Calculated properties

Nb₇V in I4/mmm, #139
functional: DFT-r2SCAN
Nb 4d contribution to N(E_F) in states per eV per Nb atom: 1.06
V 3d contribution to N(E_F) in states per eV per V atom: 1.14

Sc4CBiSb in Cmcm
functional: DFT-r2SCAN
Sc 3d contribution to N(E_F) in states per eV per Sc atom: 1.12
C 2p contribution to N(E_F) in states per eV per C atom: 0.071
Bi 6s contribution to N(E_F) in states per eV per Bi atom: 0.007
Bi 6p contribution to N(E_F) in states per eV per Bi atom: 0.069
Sb 5s contribution to N(E_F) in states per eV per Sb atom: 0.007
Sb 5p contribution to N(E_F) in states per eV per Sb atom: 0.069

Ca2PdZn3Ga4 in P-4m2
functional: DFT-r2SCAN
Ca 3d contribution to N(E_F) in states per eV per Ca atom: 0.41
Pd 4d contribution to N(E_F) in states per eV per Pd atom: 0.30
Zn 3d contribution to N(E_F) in states per eV per Zn atom: 0.015
Ga 4s contribution to N(E_F) in states per eV per Ga atom: 0.059
Ga 4p contribution to N(E_F) in states per eV per Ga atom: 0.50

InIrMgTi in P4mm, #99
functional: DFT-r2SCAN
Ti 3d contribution to N(E_F) in states per eV per Ti atom: 0.30
Ir 5d contribution to N(E_F) in states per eV per Ir atom: 0.060
In 5s contribution to N(E_F) in states per eV per In atom: 0.003
In 5p contribution to N(E_F) in states per eV per In atom: 0.10

RhAg2Au8 in C2/m
functional: DFT-r2SCAN
Rh 4d contribution to N(E_F) in states per eV per Rh atom: 1.30
Ag 4d contribution to N(E_F) in states per eV per Ag atom: 0.065
Au 5d contribution to N(E_F) in states per eV per Au atom: 0.089

Mg6In5Ge in P2/m
functional: DFT-r2SCAN
In 5s contribution to N(E_F) in states per eV per In atom: 0.097
In 5p contribution to N(E_F) in states per eV per In atom: 0.41
Ge 4s contribution to N(E_F) in states per eV per Ge atom: 0.068
Ge 4p contribution to N(E_F) in states per eV per Ge atom: 0.38

W2NiP3 in C2/m
functional: DFT-r2SCAN
W 5d contribution to N(E_F) in states per eV per W atom: 0.56
Ni 3d contribution to N(E_F) in states per eV per Ni atom: 0.45
P 3p contribution to N(E_F) in states per eV per P atom: 0.17

Sc4GeS3 in I4/mmm
functional: DFT-r2SCAN
Sc 3d contribution to N(E_F) in states per eV per Sc atom: 0.62
Ge 4s contribution to N(E_F) in states per eV per Ge atom: 0.003
Ge 4p contribution to N(E_F) in states per eV per Ge atom: 0.13
S 3p contribution to N(E_F) in states per eV per S atom: 0.053

Al₂RhSc in Cmcm, #63
functional: DFT-r2SCAN
Sc 3d contribution to N(E_F) in states per eV per Sc atom: 0.87
Rh 4d contribution to N(E_F) in states per eV per Rh atom: 0.34
Al 3p contribution to N(E_F) in states per eV per Al atom: 0.42

Mg2In2Bi in P-1
functional: r²SCAN+rVV10
In 5s contribution to N(E_F) in states per eV per In atom: 0.12
In 5p contribution to N(E_F) in states per eV per In atom: 0.39
Bi 6s contribution to N(E_F) in states per eV per Bi atom: 0.031
Bi 6p contribution to N(E_F) in states per eV per Bi atom: 0.45

Sr₅YZn₆ in Cmmm, #65
functional: DFT-r2SCAN
Sr 4d contribution to N(E_F) in states per eV per Sr atom: 0.72
Y 4d contribution to N(E_F) in states per eV per Y atom: 1.04
Zn 3d contribution to N(E_F) in states per eV per Zn atom: 0.005

Ru5CuSi4 in P4/mmm
functional: DFT-r2SCAN
Ru 4d contribution to N(E_F) in states per eV per Ru atom: 0.86
Cu 3d contribution to N(E_F) in states per eV per Cu atom: 0.64
Si 3p contribution to N(E_F) in states per eV per Si atom: 0.092

LaCrFe11 in Imm2
functional: DFT-r2SCAN
La 5d contribution to N(E_F) in states per eV per La atom: 0.43
La 4f contribution to N(E_F) in states per eV per La atom: 0.055
Cr 3d contribution to N(E_F) in states per eV per Cr atom: 0.48
Fe 3d contribution to N(E_F) in states per eV per Fe atom: 0.52

C₂ReTm₂ in Pnma, #62
functional: DFT-r2SCAN
Tm 5d contribution to N(E_F) in states per eV per Tm atom: 0.40
Re 5d contribution to N(E_F) in states per eV per Re atom: 0.42
C 2p contribution to N(E_F) in states per eV per C atom: 0.13

EuNi2Si2N in I4/mmm
functional: DFT-r2SCAN
Eu 5d contribution to N(E_F) in states per eV per Eu atom: 0.29
Eu 4f contribution to N(E_F) in states per eV per Eu atom: 0.45
Ni 3d contribution to N(E_F) in states per eV per Ni atom: 0.38
Si 3p contribution to N(E_F) in states per eV per Si atom: 0.22
N 2p contribution to N(E_F) in states per eV per N atom: 0.087

Fr₂I₆Mo in Fm-3m, #225
functional: r²SCAN+U+rVV10
Mo 4d contribution to N(E_F) in states per eV per Mo atom: 0.53
I 5p contribution to N(E_F) in states per eV per I atom: 1.78